Within rev-vdW-DF2, Rh(CH3CH(CH2)CH3)Cl2* + H* → RhCl2* + CH3CH(CH3)CH3* on the Al/Rh-terminated RhAl(110) surface is found to have a transition-state Rh–C bond length for the bond being broken of 2.19 Å, a r(C···H) of the newly forming bond in the transition structure of 1.75 Å, a magnitude of the TS imaginary frequency with the slab atoms held fixed of 701 1/cm, a q_Bader(ads) at the TS of -1.28 e and a change in forward activation energy on including zero-point energy of -0.01 eV. A surface Al atom (bonded to 3 N, and to C of the adsorbate; 0.2 Å above the adsorbate-free surface's top heavy atom) beside reacted SiHMe3 (split into C2H7Si (on Al and N) and CH3 (on Al)) on bare AlN(10-10) (coverage 1.08 per nm²) was studied in PBEsol ΔSCF on r2SCAN+rVV10 geometries (remark: its lab check passed, but had no case like this; other products may be lower), where its ΔBE(Al 2p3/2) vs. the substrate peak equals 0.36 eV. the binding of Cl⁻ to [VCl(H2O)5]²⁺ in aqueous solution to form [VCl2(H2O)4]⁺ and H2O was studied in PBE0-D3(BJ)/SMD//B3LYP-D4 with 12 explicit outer waters (remark: the same calculation in ωB97M-V/SMD missed its lab check; the method's mean absolute error on like measurements is 2.2 log units), where its log10 of the stability constant at 25 °C equals -2.2. Within vdW-DF2, Ru(C5H7O2)3 at the bare Mo(110) surface (coverage 0.65 per nm², intact) (remark: the same calculation in r2SCAN+rVV10 missed its lab check; partly dissociated, with a bond stretched by over 18%; at best metastable, as a reacted form is lower in r2SCAN+rVV10) is found to have an energy of adsorption, negative when adsorption is favorable of -3.49 eV. an undercoordinated Si site (three C neighbors, one dangling bond) to which F has been added near the boundary between Al2O3 and 4H-SiC(0001) (0.9 Å into the 4H-SiC from interface 1, the Si face, (0001), of 4H-SiC against Al2O3) was studied in r2SCAN meta-GGA (remark: one site in one model; the site was built around H, so may be tight; a lower structure may be missing; includes a wider rearrangement of the stack; not checked against measurements), where its binding energy (positive if bound) relative to interstitial F 4.8 Å into the 4H-SiC (Fermi level at mid-gap of 4H-SiC) equals 6.05 eV and its binding energy (positive if bound) relative to interstitial F 4.8 Å into the 4H-SiC (Fermi level at the CBM of 4H-SiC) equals 4.27 eV. Within r2SCAN meta-GGA, an O atom (neighbours In at 2.12 Å (which has 5 O), In at 2.14 Å (5 O), In at 2.20 Å (5 O), Zn at 2.32 Å (5 O)) in amorphous phase of In-Ga-Zn-O with 10:1:1 cation stoichiometry (defect-free, quenched sample 1) (remark: not checked against measurements; a learned potential made the glass) is found to have an initial-state O 1s core-level binding energy shift relative to the O average in the defect-free film of 0.31 eV. Within ωB97X-D3(BJ), the exchange reaction Ta(CH3)3Cl2(g) + BH3(g) → TaH(CH3)2Cl2(g) + BH2CH3(g) is found to have a ΔS_rxn at 298 K and 1 bar of 28.6 J/(mol K) and a ΔZPE of reaction of 4.0 kJ/mol. Within ωB97M-V//ωB97X-D3(BJ), the gas-phase dissociative electron attachment e⁻ + HfF3(NMe2) → HfF3⁻ + NMe2 (remark: not checked against measurements) is found to have a thermochemical threshold at 0 K of 2.88 eV. the reaction Hf(NH)Cl4* + H* → Hf(NH)Cl3* + HCl* on Hf/N-terminated HfN(100) was studied in RPBE//rev-vdW-DF2 (remark: the program warned about an electronic state; only an estimate, as no saddle converged; a reactant or product has no intact minimum), where its activation energy relative to the separately adsorbed reactants equals 2.72 eV. A surface Mg atom (bonded to 4 O, and to F and C of the adsorbate; 0.1 Å above the adsorbate-free surface's top heavy atom) beside reacted CF2 (split into CO (with O from the slab, on Mg) and 2 × F (on Mg)) on bare MgO(100) (coverage 0.71 per nm²) was studied in r2SCAN ΔSCF on r2SCAN+rVV10 geometries (remark: its lab check passed, but had no case like this; other products may be lower), where its ΔBE(Mg 2p3/2) vs. the substrate peak equals 0.99 eV, its initial-state Mg 2p3/2 chemical shift referenced to the substrate signal equals 0.69 eV and its core-hole screening contribution to the Mg 2p3/2 BE shift relative to the substrate signal equals 0.30 eV. [MoO2(C4H4O6)(OH)(H2O)]⁻ dissolved in water (octahedral, singlet, ligand bound by 1 alcohol O and 1 carboxyl O, protonated at alcohol O and carboxyl O; ligand, in any protonation state: L-tartrate) was studied in ωB97M-V/SMD//B3LYP-D4 with 12 explicit outer waters, where its sum of IAO charges on the outer-shell water molecules equals -0.30 e. A Ga atom (neighbours O at 1.80, 1.81, 1.93 and 1.99 Å; nearest metal Zn at 2.96 Å; 2.63 Å from the defect) at interstitial H (charge +1; as a hydroxyl; nearest metals In at 2.6 Å, Ga at 2.6 Å, In at 2.7 Å, Ga at 2.7 Å and Ga at 3.0 Å) in amorphous In-Ga-Zn oxide (In:Ga:Zn = 2:2:1) was studied in HSE06 ΔSCF on r2SCAN geometries (remark: not checked against measurements; a learned potential made the glass; without the cell's charged background, about 0.2 eV higher per unit of positive charge), where its XPS chemical shift ΔEb of the Ga 2p level relative to its mean in the defect-free film equals 0.99 eV. the gas-phase reaction Al(CH3CH(CH2)CH3)Br2 → Al(CH3CHCH2)Br2 + CH3 was studied in a collision-limit estimate on ωB97M-V//PBE0-D3(BJ) with Lindemann falloff (remark: not checked against measurements), where its log10 of the upper limit to the rate constant in s⁻¹ at 300 °C in 100 Pa of N2 equals -11.1. C11b MoSi2(110) roughened by a half-monolayer strip of its own atoms between two straight steps (steps about 11.8 Å apart, 106 Å² surface cell) was studied in r2SCAN meta-GGA (remark: not checked against measurements), where its fraction of reflected electrons with conserved in-plane wavevector equals 0.89 and its interband share of electron reflection equals 0.05. a shorted capacitor of polar (Pca21) Hf0.5Zr0.5O2 (001) between Mo(110) electrodes (8 cation planes thick, ordered alloy, bcc Mo strained to fit the film, abrupt single-domain model, polarization counted from cubic fluorite, with 1/6 O added for each outermost cation at its top interface, polarized toward the top interface) was studied in LDA on r2SCAN+rVV10 geometries (remark: not checked against measurements), where its ΔΦBn (top interface, vs. stoichiometric interface) equals 0.13 eV. Within PBEsol on HSE06 geometries, a vacancy of Zr in monoclinic ZrO2 (space group P21/c) (charge -1, spin 1/2, about C1 symmetry, nucleus: Zr with 7 O at 2.04 to 2.39 Å, 3.34 Å from the atom with the most spin) (remark: the state is in doubt; the isotropic part is numerically unsure by about 3 MHz; the isotropic part lacks core polarization) is found to have an isotropic component of the ⁹¹Zr hyperfine tensor of 2.65 MHz. Within RPBE//rev-vdW-DF2, the reaction Ta((CH3)3CNH)(NH2)* → Ta((CH3)3CNH2)(NH)* on N-terminated ε-TaN(10-11) is found to have an activation barrier relative to the adsorbed reactant of 1.52 eV. Within RPBE//rev-vdW-DF2, the surface reaction CH2C(O)CHO* + O* ⟶ CH2C(O)CO* + OH* on the Cu(111) slab (remark: not checked against measurements) is found to have a reaction energy at infinite separation of the adsorbed species of 0.03 eV. Within r2SCAN+rVV10, an inhibitor layer of ethanethiol (bound by EtSH → C2H5S* + ½ H2) on clean (110) facet of W (1.48 nm² cell) (remark: this method missed its lab check on layers' densities and losses) is found to have a reaction energy per newly adsorbed molecule as the surface density rises from 4.7 to 5.4 molecules/nm² of -1.92 eV. Within ωB97M-V//ωB97X-D3(BJ), the gas-phase dissociative electron attachment e⁻ + AlCl(NMe2) → AlCl + NMe2⁻ (remark: not checked against measurements) is found to have a thermochemical threshold at 0 K of 1.22 eV. Within PBE0-D3(BJ)/SMD//B3LYP-D4, the aqueous cleavage of the Si-O bond of Si(CH3)2(OH)-OSiH3 (a cluster model of a low-k organosilicate) by water (helped by H3PO4) (3 further explicit waters, etchant at 1 mol/L, associative path) (remark: this method missed its lab check) is found to have a relative Gibbs energy of the pre-reactive complex (25 °C, separated reactants as zero) of 15.8 kJ/mol, a free energy of TS1 with respect to the isolated reactants at 25 °C (Si–O formation with 2 H transfers) of 98.8 kJ/mol, a Gibbs free energy change for forming the intermediate adduct from the separated reactants at 25 °C of 94.1 kJ/mol, a Gibbs energy of the Si–O cleavage/H-transfer transition state TS2 at 25 °C relative to the reactants at infinite separation of 94.2 kJ/mol and a ΔG of the product complex vs. separated reactants (25 °C) of 15.6 kJ/mol. zinc blende AlN co-doped with 25% Ca and 12.5% V on the cation sites (stress-free, one quasi-random Al30Ca12V6N48 cell) was studied in r2SCAN+rVV10, where its volume per cation site equals 24.02 Å3. Within HSE06 hybrid DFT, F on O's site in Cu2O (space group Pn-3m) (with the pure elements as reservoirs) (remark: not checked against measurements) is found to have a defect formation energy at mid-gap of 0.71 eV, an equilibrium charge state for a mid-gap Fermi level of -1 e, a charge-state +1 formation energy (EF at the VB maximum) of 0.22 eV, a charge-state 0 formation energy (EF at the VB maximum) of 0.96 eV and a charge-state -1 formation energy (EF at the VB maximum) of 1.73 eV. Within TASK on r2SCAN+rVV10 geometries, 2H-WS2 (space group P63/mmc) with V replacing 2% of the W atoms (3.7×10²⁰ cm⁻³) (bulk layered crystal, periodic array of neutral dopants, at the undoped r2SCAN+rVV10 lattice, no spin-orbit coupling) (remark: not checked against measurements) is found to have an energy of the conduction valley at 0.25 of the way from K to H relative to the band edge (undoped host) of 0.022 eV and a change on doping in the energy of the conduction valley at 0.25 of the way from K to H relative to the band edge of -0.015 eV. the reaction Co(tmeda)* → Co(CH3N(CH3)CH2CHN(CH3)CH3)* + H* on Si-terminated CoSi2(111) (tmeda: tetramethylethylenediamine) was studied in harmonic transition-state theory on optB88-vdW//rev-vdW-DF2 (remark: the same calculation in rev-vdW-DF2 missed its lab check on barriers; the barrier may be too low, as DFT didn't follow the whole path), where its log10(k1/s⁻¹), forward step, T = 200 °C equals 4.0, its log10(k1/s⁻¹), forward step, T = 300 °C equals 5.6, its log10(k1/s⁻¹), forward step, T = 400 °C equals 6.8 and its log10 of the reverse rate constant in s⁻¹ at 300 °C, per site at unit coverages equals 4.7. Within r2SCAN+rVV10, tetrakis(dimethylamido)hafnium adsorbed on a full inhibitor layer of 1,2,4-triazole (bound by triazole + NH2* → C2H2N3* + NH3; 3.4 per nm²) on amorphous Si3N4 with surface densities of 4.3 NH2 and 4.3 NH per nm² (1.16 nm² cell) (remark: not checked against measurements; one patch of a glass that a learned potential made; the slab has a lower form) is found to have a molecular E_ads, negative for exothermic adsorption of -1.17 eV. Within r2SCAN+rVV10 + spin-orbit coupling, Rh on W's site in free-standing monolayer 2H-WS2 (remark: such values missed their lab check) is found to have a (+2/+1) charge transition level above the VBM of -0.83 eV, a (+2/+1) charge transition level below the CBM of 2.54 eV, a CTL (+2/+1) w.r.t. vacuum of -6.55 eV, a (+1/0) charge transition level above the VBM of 0.20 eV, a (+1/0) charge transition level below the CBM of 1.51 eV and a CTL (+1/0) w.r.t. vacuum of -5.52 eV. Cd incorporated on the Si sublattice (Cd_Si) in 4H-SiC (4H polytype, hexagonal (h) Si site, charge -2, no free-carrier scattering, averaged over directions) was studied in r2SCAN + T-matrix and Boltzmann transport (remark: this method missed its lab check on dopants that give free carriers; the defect's scattering is probably a little low), where its lattice contribution to the thermal conductivity at room temperature with 1 × 10¹⁷ defects per cm³ equals 423 W/(m K), its κL at room temperature with 1 × 10¹⁸ defects/cm³ equals 391 W/(m K), its κL at room temperature with 1 × 10¹⁹ defects/cm³ equals 308 W/(m K) and its 300 K lattice thermal conductivity at a defect density of 1E20 cm-3 equals 162 W/(m K). the hcp Ru(0001) / about 10 Å of melt-quenched Ta / hcp Ru(0001) junction (the lowest in energy of 3 small samples, listed from the bottom up, close-packed rows parallel) was studied in r2SCAN meta-GGA (remark: a learned potential made the glass), where its q_Bader(Ta), interlayer average equals 0.19 e. gaseous c-C4HF7 (name: heptafluorocyclobutane) was studied in binary-encounter-Bethe (BEB) theory on Hartree-Fock orbitals with an ωB97M-V threshold (remark: not checked against measurements; its ionization threshold is unsure), where its total ionization cross section at an incident electron energy of 100 eV equals 11.8 Å², its total ionization cross section at an incident electron energy of 200 eV equals 11.1 Å², its total ionization cross section at an incident electron energy of 500 eV equals 7.51 Å² and its total ionization cross section at an incident electron energy of 1000 eV equals 4.82 Å². The reaction Ni* + 2 Cl* + 2 H(Me2amd)(g) → Ni vacancy + Ni(Me2amd)2(g) + 2 HCl(g) (Me2amd = N,N'-dimethylacetamidinate) at a top Ni atom (originally bonded to 5 Cl) on NiCl2(10-14) (1.44 nm² cell) was studied in ωB97M-V//r2SCAN+rVV10 (remark: r2SCAN+rVV10 missed its lab check on which materials etch), where its overall reaction energy, normalised to the number of atoms removed equals 3.99 eV. the gas-phase reaction AgCl(thf) → AgCl + THF (thf: tetrahydrofuran) was studied in CCSD(T)//PBE0-D3(BJ) (remark: not checked against measurements), where its bond dissociation enthalpy (BDE) at 298 K equals 101.6 kJ/mol.